{"formula": "hexagonal B2 Cl3 O6 Pr3", "sg": "P63/m", "xc": "r2SCAN shifted to the HSE06 gap", "long-wavelength index of refraction": 1.90, "electronic part of the relative permittivity (ε_el)": 3.61, "n at 589 nm": 1.93, "long-wavelength birefringence": 0.043, "birefringence at 589 nm": 0.045, "Abbe no.": 46}
{"formula": "triclinic KMnCl3·2H2O", "sg": "P-1", "xc": "r2SCAN+U", "magnetization [T]": 0.33}
{"formula": "orthorhombic Ag2 Sc7 Te2", "sg": "Imm2", "xc": "r2SCAN meta-GGA", "product of resistivity and electron mean free path along the least favourable axis [×10⁻¹⁶ Ω m²]": 97.5, "current spin polarization [%]": 15}
{"formula": "monoclinic Ca3 O7 Ru2", "sg": "P2/c", "xc": "HSE06 hybrid DFT", "calculated smallest direct band-gap energy E_g,dir [eV]": 0.42}
{"formula": "gamma-NiB4O7", "xc": "r2SCAN+U", "electron eff. mass (ab plane) [m₀]": 2.2}
{"formula": "orthorhombic Cd1 Cr1 In1 S4", "sg": "Imma", "xc": "HSE06 hybrid DFT", "calculated smallest direct band-gap energy E_g,dir [eV]": 2.52}
{"formula": "C15H15NO8", "sg": "P-1", "xc": "r2SCAN+rVV10", "N 2p PDOS per atom integrated over occupied states": 1.9, "centre of gravity of the occupied N 2p states with respect to the top of the valence band [eV]": -7.96}
{"formula": "YSc5Al3", "sg": "P63/mcm", "xc": "r2SCAN meta-GGA", "product of resistivity and electron mean free path along the least favourable axis [×10⁻¹⁶ Ω m²]": 26.2, "current spin polarization [%]": 15}
{"formula": "orthorhombic Ge4 La3", "sg": "Cmcm", "xc": "r2SCAN meta-GGA", "intensity reflection coefficient at 450 nm [%]": 51, "intensity reflection coefficient at 550 nm [%]": 54, "intensity reflection coefficient at 633 nm [%]": 53, "intensity reflection coefficient at 650 nm [%]": 53}
{"formula": "tetragonal Al1 Cu2 In1 Pd2 Zr2", "sg": "P-4m2", "xc": "r2SCAN meta-GGA", "Zr 4d PDOS per atom integrated over occupied states": 3.1, "Zr 4d-band center vs. E_F (occupied states) [eV]": -2.46, "Pd 4d PDOS per atom integrated over occupied states": 9.2, "Pd 4d-band center vs. E_F (occupied states) [eV]": -3.70, "Cu 3d PDOS per atom integrated over occupied states": 9.7, "Cu 3d-band center vs. E_F (occupied states) [eV]": -3.22}
{"formula": "monoclinic Am1 O4 P1", "sg": "P21/c", "xc": "HSE06 hybrid DFT", "calculated smallest direct band-gap energy E_g,dir [eV]": 3.39}
{"formula": "SrMgZnIn2", "sg": "I4mm", "xc": "r2SCAN meta-GGA", "volume [Å3/atom]": 25.7}